Calculations on an O atom (bonded to 1 Ga and 3 Zn; 3.43 Å from the defect) at an O vacancy (charge +2; the missing O was bonded to 1 Ga and 2 Zn; nearest metals Zn at 2.2 Å, Ga at 2.5 Å, Zn at 2.8 Å, Ga at 3.1 Å and Ga at 3.5 Å) in amorphous InGaZnO4 with r²SCAN (remark: such values missed their lab check; a learned potential made the glass) yield a quadrupole coupling C_Q of ¹⁷O of -2.27 MHz and a field-gradient asymmetry η of 0.69.
With r2SCAN with semicore states, we obtain for an O atom (bonded to 3 In and 1 Ga at 1.92 to 2.41 Å) in amorphous In-Ga-Zn oxide (In:Ga:Zn = 5:1:3) (defect-free, quenched sample 3) (remark: such values missed their lab check; a learned potential made the glass) a quadrupole coupling C_Q of ¹⁷O of -2.06 MHz.